When TaAu6Al (P4/mmm) is calculated with r2SCAN meta-GGA (remark: without LO-TO splitting), the highest phonon wavenumber at q = 0 (without LO–TO splitting) is 244 cm^-1.
When ZrBa₂GeO₆ (P4/mmm) is calculated with DD-r2SCANH, the calculated minimum direct energy gap is 4.416 eV.
When ordered Na₀.₅Li₀.₅BeP (P-3m1) is calculated with HSE06 hybrid DFT, the calculated minimum direct energy gap is 2.740 eV.
In the lab, HfSi (Pnma) shows a formation enthalpy of -142 kJ/mol (298 K). When HfSi (hafnium monosilicide) (Cmcm) is calculated with vdW-DF3-opt2 (remark: doubtful: it includes the strain energy of another functional's geometry), the enthalpy of formation is -0.80 eV/atom.
We ran OFR2 on CaPtAl (P4/nmm) and found that its enthalpy of formation is -0.96 eV/atom.
When GaLiSeS (I2₁2₁2₁) ((001) biaxial strain, ε = -0.75%) is calculated with r2SCAN meta-GGA (remark: doubtful: two programs disagree under PBEsol), the minimum distance from S to its nearest neighbors is 2.295 Å.
We ran DFT (PBEsol) on In₃Pd₂Rh (P4/mmm) and found that its enthalpy of formation is -0.49 eV/atom.
We ran DFT (PBEsol) on Sc3FeO (Pm-3m) (-1% biaxial strain in the (111) plane) and found that its magnetic moment is 0.23 μ_B/atom.
We ran DFT (PBEsol) on TiMo2RuN2 (Imm2) and found that its DOS near EF (about ±0.2 eV) is 0.544 states/eV per atom, its VRH shear modulus G is 121.2 GPa, its Young's modulus (Voigt–Reuss–Hill average) is 317.8 GPa, its direction-averaged Drude plasma frequency is 3.150 eV, its direction-averaged resistivity scaling figure of merit (ρ0λ) is 15.60 10⁻¹⁶ Ω m² and its Hill-averaged Poisson ratio is 0.311.
When ScSeF (P6₃/mmc) (same cell size and shape as YSeF) is calculated with HSE06 hybrid DFT, the calculated band gap is 2.17 eV.
We ran r2SCAN meta-GGA on Ti₄CN₃ (P-3m1) and found that its cell volume per atom is 9.7 Å3/atom.
We ran DFT (PBEsol) on RuHf₂Si₂ (Immm) and found that its θD from elastic constants is 414.9 K.
We ran r2SCAN meta-GGA on IrSm₆O₁₂ (R-3) (same cell size and shape as La₆IrO₁₂) (remark: doubtful) and found that its highest spin magnetic moment among all atomic sites is 4.952 Bohr magnetons.
When HfAgNiAl (P63mc) (on the lattice of HfPdNiAl) is calculated with r2SCAN+SOC, the DOS near EF (about ±0.2 eV) is 0.557 states/eV per atom.
We ran r2SCAN+SOC on AlGa₃N₃As (P3m1) (+3.6% [1-100]/[11-20] shear strain) (remark: doubtful) and found that its strain energy Es is 3.657 meV atom⁻¹.
When BiSnCu (P6₃mc) is calculated with HISS, the DOS near EF (about ±0.2 eV) is 0.351 states/eV per atom.
We ran r2SCAN meta-GGA on ordered Sn₀.₅Ge₀.₅ (Imm2) (+1.12% [010]/[100] shear strain) (remark: without LO-TO splitting) and found that its highest phonon wavenumber at q = 0 (without LO–TO splitting) is 250 cm^-1.
We ran r2SCAN meta-GGA on rhombohedral barium bismuth oxide and found that its enthalpy of formation is -1.99 eV/atom.
When NiPt (R-3m) ((11-20) biaxial strain, ε = -1%) is calculated with DFT-LDA, the cell volume per atom is 12.6 Å3/atom.
We ran HSE06 hybrid DFT on Bi₂InAu₃ (I4/mmm) (remark: without LO-TO splitting) and found that its highest phonon wavenumber at q = 0 (without LO–TO splitting) is 124 cm^-1.
When AuC₂N₃ (Cmcm) is calculated with PET-OMAD-S+D3(BJ) (machine-learned potential), the lowest q = 0 optical phonon frequency ν_opt (minus sign if imaginary) is 11.73 cm^-1.
We ran DFT (PBEsol) on Pt₂ScMgSr (I-4m2) (remark: without LO-TO splitting) and found that its highest phonon wavenumber at q = 0 (without LO–TO splitting) is 305 cm^-1.
When MgHfO₃ (magnesium hafnate) (Cmcm) is calculated with HSE06 hybrid DFT, the calculated band gap is 5.10 eV.
When ordered GaP₀.₅Sb₀.₅ (R3m) is calculated with HISS+SOC, the calculated band gap is 0.37 eV.